DFT results

MoCl5 adsorbed on α-cristobalite SiO2(101) with 2.4 OSiMe3 and 2.4 OH per nm², coverage 0.61 per nm², intact / r2SCAN+rVV10 (remark: distant slab atoms move, so it may depend on the cell's size; one of several forms of this termination) / surface deformation energy: 0.72 eV / energy cost of distorting the adsorbate from its free geometry to its adsorbed geometry: 0.40 eV / interaction energy of the strained adsorbate and surface in the distortion/interaction analysis: -1.93 eV / change in nonlocal dispersion energy on adsorption: -0.77 eV / ΔZPE of adsorption: 0.03 eV / highest harmonic vibrational frequency of the adsorbate: 415 cm^-1
C₂H₆* on mixed Ru/Si-terminated RuSi(110) (CsCl structure) / rev-vdW-DF2 (remark: this method missed its lab check) / Ead (negative = bound): -0.25 eV / formation energy referenced to gas-phase CH₄ and H₂: 0.47 eV
t-phase HfO₂ (P42/nmc) doped with 12.5% Y (cation-site basis) and 6.25% F (anion-site basis), fully relaxed, single Hf₂₈Y₄O₆₀F₄ SQS / r2SCAN+rVV10 (remark: the tetragonal cell is distorted, and is tetragonal only on average) / average dynamical charge of Y, Born (transverse): 3.91 e / average dynamical charge of Hf, Born (transverse): 5.16 e / average dynamical charge of O, Born (transverse): -2.57 e / average dynamical charge of F, Born (transverse): -1.56 e
a-InGaZnO₄ (cooling rate 270 K/ps), O atom (bonded to 2 In and 1 Zn; to 3 In and 2 Zn without the defect; 3.19 Å from the defect) at an O vacancy (charge +2; the missing O was bonded to 3 In and 1 Zn; nearest metals In at 1.8 Å, Zn at 2.2 Å, In at 2.4 Å, In at 2.6 Å and Zn at 3.3 Å) / r²SCAN (remark: not checked against measurements; a learned potential made the glass; includes a lasting rearrangement of the glass; without the cell's charged background, about 0.2 eV higher per unit of positive charge; with the core hole its sign may differ) / O 1s binding energy shift in the initial-state approximation, relative to the O mean in the pristine film: -0.69 eV / O 1s BE shift (initial state only, same atom, defective minus pristine): -0.43 eV
silicon (Fd3̄m), interstitial Fe at the full screw dislocation core, Burgers vector 1/2⟨110⟩, line along ⟨110⟩, core structure: glide set, reconstructed with a double period, one defect per 15.4 Å of line / r²SCAN (remark: not checked against measurements) / ε(+1/0) − E_VBM in the bulk: 0.15 eV
freestanding HfO₂ membrane with (111) faces and 5 cation layers, derived from the monoclinic P21/c polymorph, 4 O adsorbed as peroxide per 49 Å² cell on each surface / LDA on r2SCAN+rVV10 geometries (remark: not checked against measurements) / γ_surf (mean of both faces, relative to the crystal and free O2 at 0 K): 1.7 J m⁻² / relative energy ΔE taking the bulk m-phase (P21/c) and isolated O₂ at 0 K as zero: 517.4 meV per cation / reaction energy per O added to the bare film as a peroxide from O₂ (negative if favourable): 0.047 eV / absolute vacuum-level difference between the two surfaces: 0.00 eV
Pca2₁ HfO₂ with 12.5% Sm on cation sites, compensated by vacancies on 3.12% of O sites, fully relaxed at zero stress, one Hf₂₈Sm₄O₆₂ special quasirandom structure, uniform switching path that exchanges the polar and spacer layers / r2SCAN+rVV10 (remark: 4f levels left out) / volume per cation at the transition state: 34.31 Å³ / calculated bandgap energy (at the transition state): 4.2 eV
zirconium trialuminide (Pm3̄m), aluminum self-interstitial / RPBE (remark: the same calculation in r2SCAN missed its lab check on diffusion in compounds) / migration barrier: 0.09 eV / activation enthalpy of diffusion, ΔHf + ΔHm, at stoichiometry and 300 °C: 3.30 eV
fragmentation of an isolated SiH(SH) molecule into SiH⁻ and SH upon electron attachment / CCSD(T)//ωB97X-D3(BJ) (remark: not checked against measurements) / thermochemical onset at 0 K: 2.53 eV
a-Al₂O₃ slab with 7.2 surface OH per nm², reaction Si3H8 → SiH(SiH3)2* + H*, 1.11 nm² supercell / rev-vdW-DF2//r2SCAN+rVV10 (remark: not checked against measurements; a product has no bond to the surface, and might desorb; one patch of a glass that a learned potential made; the slab has a lower form) / reaction energy from the separated reactants to the adsorbed products, with the surface annealed: -0.18 eV
free-standing α-PbO₂-type (Pbcn) GeO₂(110) slab with 4 cation layers, indices based on a 4.3 × 5.3 × 4.8 Å unit cell, bare surfaces / LDA on r2SCAN+rVV10 geometries (remark: not checked against measurements) / γ_surf (mean of both faces): 1.5 J m⁻² / energy above the bulk P42/mnm rutile phase: 482.5 meV per cation / energy of the parent bulk crystal relative to bulk rutile (P42/mnm): 91.3 meV per cation / absolute vacuum-level difference between the two surfaces: 0.01 eV
SiCl₃N(CH₃)₂* → SiCl₂N(CH₃)₂* + Cl* on the Si-terminated CoSi₂(111) surface / rev-vdW-DF2 (remark: this method missed its lab check) / energy barrier for the surface reaction from the adsorbed initial state: 0.81 eV / apparent activation energy relative to the gas-phase reactant: 0.17 eV